DFT results

compound & case & functional & remark & result \\
\hline
amorphous Ga-Zn oxide (Ga:Zn = 2:1) & Ga atom (neighbours O at 1.81, 1.84 and 1.91 Å; H at 1.54 Å; nearest metal Zn at 3.03 Å; 1.54 Å from the defect) at an O vacancy holding one H (charge +1; as H on metal; the missing O was bonded to 2 Ga and 1 Zn; nearest metals Ga at 2.1 Å, Zn at 2.4 Å, Ga at 2.5 Å, Ga at 2.6 Å and Zn at 3.2 Å) & HSE06 ΔSCF on r2SCAN geometries & not checked against measurements; a learned potential made the glass; without the cell's charged background, about 0.2 eV higher per unit of positive charge & Ga 2p binding energy relative to the average for gallium in the defect-free film 0.04 eV \\
amorphous Ga$_{2}$O$_{3}$ & Ga atom (neighbours O at 1.89, 1.94, 1.94 and 1.97 Å; H at 1.65 Å; nearest metal Ga at 2.79 Å; 1.65 Å from the defect) at interstitial H (charge -1; as H on metal; nearest metals Ga at 1.7 Å, Ga at 1.8 Å, Ga at 2.6 Å, Ga at 2.9 Å and Ga at 3.2 Å) & HSE06 ΔSCF on r2SCAN geometries & not checked against measurements; a learned potential made the glass; usually not the lowest form at this charge; without the cell's charged background, about 0.2 eV higher per unit of positive charge & Ga 2p binding energy relative to the average for gallium in the defect-free film -0.36 eV \\
amorphous In-Ga oxide (In:Ga = 3:1) & Ga atom (with a share of the trapped electrons; neighbours O at 1.85, 1.90 and 1.92 Å; nearest metal Ga at 3.06 Å; 1.7 Å from the defect) at an O vacancy (charge 0; the missing O was bonded to 2 In and 2 Ga; nearest metals Ga at 1.7 Å, In at 2.3 Å, Ga at 2.4 Å, In at 2.5 Å and Ga at 3.5 Å) & r2SCAN ΔSCF & not checked against measurements; a learned potential made the glass; the structure isn't a minimum in HSE06; it may ionize in a larger cell & Ga 2p binding energy relative to the average for gallium in the defect-free film -1.22 eV \\
amorphous multicomponent oxide with In, Ga and Zn cations in a mole ratio of 1:2:1 & metal atom (of those within 4 Å) whose 1s level changes most at an O vacancy (charge +2) & r2SCAN ΔSCF & not checked against measurements; a learned potential made the glass; without the cell's charged background, about 0.2 eV higher per unit of positive charge; some sites aren't minima in HSE06; some sites include a lasting rearrangement of the glass & Ga 2p ⟨ΔE$_{b}$⟩ over 16 Ga sites (zero at the mean Ga binding energy of the film without defects) 0.58 eV; Ga 2p XPS binding-energy shift from the element's average in the defect-free film (lowest of 16 sites occupied by Ga) 0.07 eV; highest gallium 2p binding-energy shift among the 16 sites occupied by gallium, with that element's mean in the defect-free film taken as zero 1.12 eV; Ga 2p XPS binding-energy shift from the element's average in the defect-free film (mean over the 12 sites 4-fold coordinated by O) 0.57 eV; Ga 2p XPS binding-energy shift from the element's average in the defect-free film (mean over the 3 sites 5-fold coordinated by O) 0.46 eV; In 3d ⟨ΔE$_{b}$⟩ over 6 In sites (zero at the mean In binding energy of the film without defects) 0.39 eV \\
Si3N4 on the polar faces of Al0.25Ga0.75N & Ga atom (bonded to 1 H at 1.55 Å and 3 N at 1.98 to 1.99 Å; bonded to the added H; 0.7 Å into the Al0.25Ga0.75N from the interface at the metal face (0001) of Al0.25Ga0.75N) at interstitial H (charge -1; 0.9 Å into the amorphous Si3N4 from the interface at the metal face (0001) of Al0.25Ga0.75N) in a stack & PBEsol ΔSCF on HSE06 geometries & atoms' shifts narrowly missed their lab check; one small model of the interface; a bond of the stack has broken & Ga 2p core-level shift relative to the same atom in the defect-free structure -0.66 eV; initial-state part of the defect-induced Ga 2p BE shift (same atom, with vs. without the defect) -0.66 eV; ΔE$_{B}$^final(Ga 2p), screening term only, vs. the same atom without the defect 0.00 eV \\
amorphous InGaO_x (In/Ga = 1/5) & Ga atom (neighbours O at 1.82, 1.87 and 1.87 Å; H at 1.53 Å; nearest metal Ga at 3.13 Å; 1.53 Å from the defect) at interstitial H (charge -1; as H on metal; nearest metals Ga at 1.5 Å, In at 2.2 Å, Ga at 2.7 Å, Ga at 3.1 Å and Ga at 3.2 Å) & r2SCAN ΔSCF & not checked against measurements; a learned potential made the glass; usually not the lowest form at this charge; without the cell's charged background, about 0.2 eV higher per unit of positive charge & Ga 2p binding energy relative to the average for gallium in the defect-free film -0.05 eV \\
amorphous Al2O3 on amorphous InGaZn4O7 & Ga atom (bonded to 5 O at 1.88 to 2.02 Å; bonded to the added O; 0.3 Å into the amorphous InGaZn4O7 from the interface) at interstitial O (charge -2; 0.6 Å into the amorphous Al2O3 from the interface) in a stack & r2SCAN ΔSCF on HSE06 geometries & atoms' shifts narrowly missed their lab check; one small model of the interface; includes a wider rearrangement of the stack & Ga 2p core-level shift relative to the same atom in the defect-free structure -1.06 eV \\
zinc-blende gallium arsenide & Te incorporated on the As sublattice (Te$_\text{As}$), charge +1, atom: Ga with 3 As at 2.43 Å and 1 Te at 2.68 Å, 2.7 Å from the defect & PBEsol ΔSCF on r2SCAN geometries & such values missed their lab check, which had only other elements; one k-point can split like atoms by about 0.3 eV & Ga 2p core-electron binding energy shift (ΔCEBE) relative to the pristine lattice 0.43 eV \\
amorphous GaZnO_x (Ga/Zn = 1/5) & Ga atom (neighbours O at 1.83, 1.84, 1.84 and 1.89 Å; nearest metal Zn at 2.92 Å), sample 4, generated by quenching, no defect introduced & LAK ΔSCF on r2SCAN geometries & not checked against measurements; a learned potential made the glass & Ga 2p binding energy relative to the average for gallium in the defect-free film -0.03 eV \\
amorphous multicomponent oxide with In, Ga and Zn cations in a mole ratio of 1:3:2 & nearest metal to an H on metal at an O vacancy holding one H (charge -1; with two electrons trapped on metals) & HSE06 ΔSCF on r2SCAN geometries & not checked against measurements; a learned potential made the glass; without the cell's charged background, about 0.2 eV higher per unit of positive charge; some sites may ionize in a larger cell; some sites include a lasting rearrangement of the glass; most sites are probably less stable than at charge +1 & Ga 2p ⟨ΔE$_{b}$⟩ over 15 Ga sites (zero at the mean Ga binding energy of the film without defects) -0.17 eV; Ga 2p XPS binding-energy shift from the element's average in the defect-free film (lowest of 15 sites occupied by Ga) -0.52 eV; highest gallium 2p binding-energy shift among the 15 sites occupied by gallium, with that element's mean in the defect-free film taken as zero 0.19 eV; relative Ga 2p binding energy (Ga mean in the defect-free film set to zero), mean across the 11 sites with 3 O + 1 H coordination -0.21 eV; relative Ga 2p binding energy (Ga mean in the defect-free film set to zero), mean across the 4 sites with 4 O + 1 H coordination -0.05 eV \\
amorphous multicomponent oxide with In, Ga and Zn cations in a mole ratio of 3:2:1 & Ga atom (with a share of the trapped electrons; neighbours O at 1.86, 1.89 and 1.95 Å; nearest metal Zn at 2.71 Å; 1.67 Å from the defect) at an O vacancy (charge 0; the missing O was bonded to 2 In, 1 Ga and 1 Zn; nearest metals Zn at 1.5 Å, Ga at 1.7 Å, In at 2.2 Å, In at 2.7 Å and In at 3.2 Å) & LAK ΔSCF on r2SCAN geometries & not checked against measurements; a learned potential made the glass & Ga 2p binding energy relative to the average for gallium in the defect-free film -0.40 eV \\
amorphous GaZnO_x (Ga/Zn = 1/1) & Ga atom (neighbours O at 1.79, 1.84, 1.85 and 1.90 Å; nearest metal Ga at 3.08 Å; 2.46 Å from the defect) at interstitial H (charge +1; as a hydroxyl; nearest metals Ga at 2.4 Å, Ga at 2.5 Å, Zn at 2.8 Å, Zn at 2.8 Å and Ga at 3.0 Å) & HSE06 ΔSCF on r2SCAN geometries & not checked against measurements; a learned potential made the glass; without the cell's charged background, about 0.2 eV higher per unit of positive charge & Ga 2p binding energy relative to the average for gallium in the defect-free film 0.28 eV \\
amorphous multicomponent oxide with In, Ga and Zn cations in a mole ratio of 2:1:1 & Ga atom (with a share of the trapped electrons; neighbours O at 1.88, 1.91 and 2.06 Å; nearest metal In at 2.65 Å; 1.59 Å from the defect) at an O vacancy with one H 2.9 Å away (charge -1; as H on metal; the missing O was bonded to 2 In, 1 Ga and 1 Zn; the metals nearest to the vacant site are Ga at 1.6 Å, In at 1.9 Å, Zn at 2.3 Å, In at 2.3 Å and Zn at 3.0 Å) & r2SCAN ΔSCF & not checked against measurements; a learned potential made the glass; it may ionize in a larger cell; metals trap two of the electrons, and in HSE06 such forms are almost never as stable as charge +1; without the cell's charged background, about 0.2 eV higher per unit of positive charge & Ga 2p binding energy relative to the average for gallium in the defect-free film -0.40 eV \\
amorphous multicomponent oxide with In, Ga and Zn cations in a mole ratio of 1:1:2 & metal atom (of those within 4 Å) whose 1s level changes most at interstitial H (charge +1) & HSE06 ΔSCF on r2SCAN geometries & not checked against measurements; a learned potential made the glass; without the cell's charged background, about 0.2 eV higher per unit of positive charge; some sites include a lasting rearrangement of the glass & Ga 2p ⟨ΔE$_{b}$⟩ over 11 Ga sites (zero at the mean Ga binding energy of the film without defects) 0.26 eV; Ga 2p XPS binding-energy shift from the element's average in the defect-free film (lowest of 11 sites occupied by Ga) -0.23 eV; highest gallium 2p binding-energy shift among the 11 sites occupied by gallium, with that element's mean in the defect-free film taken as zero 0.55 eV; In 3d ⟨ΔE$_{b}$⟩ over 6 In sites (zero at the mean In binding energy of the film without defects) 0.15 eV; In 3d XPS binding-energy shift from the element's average in the defect-free film (lowest of 6 sites occupied by In) -0.28 eV; highest indium 3d binding-energy shift among the 6 sites occupied by indium, with that element's mean in the defect-free film taken as zero 0.43 eV \\
amorphous InGaZnO$_{4}$ with an amorphous SiO$_{2}$ overlayer & Ga atom (bonded to 4 O at 1.81 to 1.89 Å; 2.2 Å from the defect's centre; 4.4 Å into the amorphous InGaZnO4 from the interface) at a Ga vacancy with added 2 H (charge -1; 2.4 Å into the amorphous InGaZnO4 from the interface) in a stack & r2SCAN ΔSCF on HSE06 geometries & atoms' shifts narrowly missed their lab check; one small model of the interface; includes a wider rearrangement of the stack; atoms move off their sites & ΔBE(Ga 2p) vs. the interior mean of defect-free amorphous InGaZnO$_{4}$ -0.03 eV \\
SiO$_{2}$/GaN (polar faces) & Ga atom (bonded to 1 F at 1.76 Å and 3 N at 1.91 to 1.94 Å; bonded to the added F; 0.9 Å into the GaN from the interface at the Ga face (0001) of GaN) at a Ga dangling bond (backed by three N) with added F (charge 0; at the interface at the Ga face (0001) of GaN) in a stack & PBEsol ΔSCF on HSE06 geometries & atoms' shifts narrowly missed their lab check; one small model of the interface & Ga 2p BE shift (reference: mean line position inside defect-free GaN) -0.28 eV; initial-state part of ΔE$_{B}$(Ga 2p) w.r.t. the mean E$_{B}$ of interior sites in GaN with the defect absent -0.67 eV; screening contribution to the Ga 2p core-level shift, referenced to the average inside the GaN without the defect 0.39 eV \\